bare GaAs(110), surface Ga atom (bonded to 3 As, and to O of the adsorbate; 0.5 Å below the adsorbate-free surface's top heavy atom; one of 2 alike) beside intact adsorbed O2, coverage 0.74 per nm² by r²SCAN+rVV10 (remark: a bond of the surface opens) -> shortest bond length Ga-As 2.44 Å, longest bond length Ga-As 2.52 Å, bond length Ga-O (to the adsorbate) 2.15 Å